Calculated properties

the third intermediate in the aqueous cleavage of the Ge-O bond of Ge(OH)3-OGe(OH)3 (a cluster model of GeO2) by oxalic acid (3 further explicit waters, etchant at 1 mol/L, associative path; at this point: adduct) was studied in ωB97M-V/SMD//B3LYP-D4, where its Wiberg bond index of the Ge–O bond to the leaving group equals 0.64, its IAO-derived charge of the germanium center equals 1.70 e and its leaving-oxygen IAO charge equals -0.94 e.
Within PBEsol, the band of the O-H stretch of hydrogen-bonded OH bonded to Si (one mode per cell) at the reacting site before the step O-HfCl2(OH)* + H2O → O-HfCl(OH)2* + HCl (earlier: HfCl4 binds at O-H and loses Cl as HCl, then H2O replaces the grafted group's Cl with OH, releasing HCl) on SiO<sub>2</sub>(101) (α-cristobalite, 4.9 single silanols/nm²) (supercell cross-section 1.6 nm²) (remark: not checked against measurements; rough, from few k-points) is found to have an infrared band strength per cell, summed over the two in-plane axes of 1700 km/mol.
An In atom (with a share of the trapped electrons; neighbours O at 2.12, 2.15, 2.21 and 2.33 Å; nearest metal Ga at 2.63 Å; 1.85 Å from the defect) at an O vacancy (charge 0; the missing O was bonded to 1 In and 2 Ga; nearest metals Ga at 1.4 Å, In at 1.9 Å, Ga at 2.2 Å, In at 3.6 Å and Ga at 3.7 Å) in amorphous indium gallium oxide with an atomic In:Ga ratio of 1:1 was studied in r2SCAN (remark: a learned potential made the glass), where its number of s electrons gained within the atom's sphere on introducing the defect equals 0.11.
the gas-phase ligand metathesis Al(N(CH<sub>3</sub>)<sub>2</sub>)3 + Si<sub>2</sub>H<sub>6</sub> → AlH(N(CH<sub>3</sub>)<sub>2</sub>)2 + CH<sub>3</sub>N(CH<sub>3</sub>)SiH<sub>2</sub>SiH<sub>3</sub> was studied in ωB97X-D3(BJ), where its activation entropy ΔS‡ at 298 K and 1 bar for the singlet pathway from isolated reactants equals -179.8 J/(mol K) and its ZPE contribution to ΔH‡ relative to the separated reactants on the singlet surface equals 9.4 kJ mol⁻¹.
Within LAK on r2SCAN geometries, an In atom (bonded to 5 O; 2.59 Å from the defect) at interstitial H (charge -1; as a hydroxyl; nearest metals In at 2.6 Å, Ga at 2.6 Å, In at 2.7 Å, Ga at 2.8 Å and In at 2.8 Å) in amorphous indium gallium zinc oxide with an atomic ratio of In:Ga:Zn = 2:3:1 (remark: such values missed their lab check, which had only other elements; a learned potential made the glass; metals trap two of the electrons, and in HSE06 such forms are almost never as stable as charge +1; includes a lasting rearrangement of the glass) is found to have a ¹¹⁵In quadrupolar coupling constant C_Q of 378 MHz.
Within PBEsol ΔSCF on r2SCAN geometries, Pt<sub>Ga</sub> in CuAu-type InGaAs<sub>2</sub> (In and Ga in alternate (001) planes (the real alloy is mostly random), charge -1, atom: As with 1 Ga at 2.43 Å, 1 Pt at 2.43 Å and 2 In at 2.64 Å, 2.4 Å from the defect) (remark: such values missed their lab check; one k-point can split like atoms by about 0.3 eV) is found to have an As 3d binding energy shift with respect to the pristine bulk of -0.24 eV.
Within r2SCAN on r2SCAN+rVV10 geometries, reacted MoF6 (split into F4MoO (with O from the slab, on O and Ti) and 2 × F (on Ti)) on bare r-TiO<sub>2</sub>(110) (rutile phase) (0.87 nm⁻² coverage) (remark: other products may be lower) is found to have a ΔE<sub>vac</sub> relative to the adsorbate-free surface of 0.69 eV.
SiH<sub>2</sub>I<sub>2</sub>* dissociation to SiHI<sub>2</sub>* and H* on the Ni/Si-terminated NiSi(111) surface at a preadsorbed I coverage of 5.2 nm⁻² (cell cross-section 1.16 nm^2) was studied in RPBE//rev-vdW-DF2 (remark: the layer rearranges into a higher form than its reference, and a lower one may exist), where its TS energy vs. gas-phase reactant equals 1.97 eV.
The reaction Ta(NMe2)5 → Ta(NMe2)4* + NMe2* (dissociative adsorption) on unpassivated Al(111) surface (periodic surface cell, 1.10 nm²) was studied in RPBE//r2SCAN+rVV10 (remark: r2SCAN+rVV10 missed its lab check on barriers; a lower path may exist; the saddle may be that of another motion), where its activation barrier relative to the adsorbed state equals 0.79 eV, its relative energy of the transition state (zero = separated reactants) equals 1.12 eV and its energetic span δE, max(E<sub>j</sub> − E<sub>i</sub>) with state j after state i equals 1.12 eV.
Within r2SCAN, TaN in P-62m (ε-phase, shear on the (01-10) plane in the [0001] direction, all other stresses relaxed) is found to have a volumetric strain at a shear strain of 1.4% of 0.0 %, a volumetric strain at a shear strain of 3.5% of 0.1 %, a volumetric strain at a shear strain of 7% of 0.4 %, a volumetric strain at a shear strain of 10.5% of 0.9 %, a volumetric strain at a shear strain of 14% of 1.6 % and a volumetric strain at a shear strain of 17.5% of 2.4 %.
Within r2SCAN, CdTe in F-43m (in shear on (110) along [1-10], other stresses relaxed) is found to have an E<sub>strain</sub> at shear strain γ = 42% of 136.3 meV atom⁻¹ and an E<sub>strain</sub> at shear strain γ = 45.5% of 159.4 meV atom⁻¹.
Within PBE0-D3(BJ) on r2SCAN+rVV10 geometries, the reaction Si-CH3 + H2S → Si-SH + CH4 of one molecule with one Si-CH3 bond in amorphous carbon-doped silicon oxide (SiCOH) with a methyl/Si molar ratio of unity (represented by Si<sub>22</sub>C<sub>22</sub>O<sub>33</sub>H<sub>66</sub>) (a single typical 1.85 Å bond between the attacked Si (bound to 3 O, 1 C) and the leaving C (bound to 3 H, 1 Si, angles to the bond 110°, 111°, 112°)) (remark: barely checked against measurements; the glass is a bond-switching model; probably about 0.2 eV too low, to judge by coupled cluster on molecules) is found to have a saddle-point energy (isolated molecule + pristine glass taken as zero) of 2.32 eV and a barrier height from the molecule's lowest-energy configuration adjacent to the bond of 2.76 eV.
Within RPBE//rev-vdW-DF2, the reaction Hf(MeCp)2(NH)* → Hf(MeCp)2N* + H* on Hf/N-terminated HfN(100) (remark: this method puts whole depositions too far uphill; an adsorbate's ring lies on the surface, and has nearly left its metal) is found to have a surface reaction energy ΔE, each adsorbate in its own cell of 0.15 eV.
Within HSE06 on r2SCAN geometries, an O atom (bonded to 3 In and 1 Ga; 3.21 Å from the defect) at interstitial H (charge +1; as a hydroxyl; nearest metals Ga at 2.4 Å, In at 2.6 Å, Ga at 2.7 Å, In at 2.7 Å and Ga at 2.8 Å) in amorphous indium gallium oxide with an atomic In:Ga ratio of 2:1 (remark: such values missed their lab check; a learned potential made the glass; the sign means little, as η is near 1) is found to have a C_Q (e²qQ/h) of ¹⁷O of -1.69 MHz.
Within harmonic transition-state theory on rev-vdW-DF2, the reaction Ir(MeCp)(cod)* → Ir(cyclo[CCH2CH2CHCHCH2CH2CH])(MeCp)* + H* on Ir(211) precovered with 5.5 H per nm² (1.82 nm² cell, cod: 1,5-cyclooctadiene) (remark: this method missed its lab check on clean surfaces' barriers; an adsorbate's ring lies on the surface, and has nearly left its metal; the barrier may be far too high, as the path may not begin at the reactant's lowest pose; may be too fast, as any rise to the separated fragments isn't counted) is found to have a log10 of the forward rate coefficient in s⁻¹ at 200 °C of 7.4, a log10 of the forward rate coefficient in s⁻¹ at 300 °C of 8.2 and a log10 of the forward rate coefficient in s⁻¹ at 400 °C of 8.9.
Zr on Hf's site next to interstitial O in HfO2 in Pca21 (charge -1, spin 1/2, about C1 symmetry, nucleus: O with 3 Hf at 2.03 to 2.18 Å, 2.37 Å from the atom with the most spin) was studied in r2SCAN on HSE06 geometries (remark: this charge is never the stable one; the electron may be partly the host's own), where its ¹⁷O quadrupole coupling constant equals 1.06 MHz and its atomic spin population (Voronoi partitioning) equals 0.019 electrons.